DFT results

BeZnTe<sub>2</sub> [I-42d]
functional: r2SCAN
density: 5.37 g/cm³
energy above competing phases: 7 meV/atom
cohesive energy: 2.96 eV/atom

chromium germanium carbide MAX phase
functional: r2SCAN
formation energy: -0.04 eV per atom

Zn<sub>6</sub>RhCa<sub>2</sub> [P-3m1]
functional: r2SCAN
bulk modulus: 71 GPa

ordered Ga<sub>1.5</sub>Al<sub>0.5</sub>O<sub>3</sub> [P-1]
functional: r2SCAN+rVV10
volume: 10.1 Å³ per atom

AlHo<sub>3</sub>C<sub>3</sub> [Pnma]
functional: r2SCAN+D4
bulk modulus: 126 GPa

Ga<sub>2</sub>Sr<sub>3</sub>O<sub>6</sub> [R3c]
functional: r2SCAN
density: 4.70 g/cm³
energy above competing phases: 19 meV/atom
cohesive energy: 5.20 eV/atom

Cu2As2O7 [C2/m]
functional: r2SCAN
calculated band gap: 1.47 eV

(101) AgHf<sub>2</sub> surface [I4/mcm]
functional: r2SCAN+rVV10
work function: 3.98 eV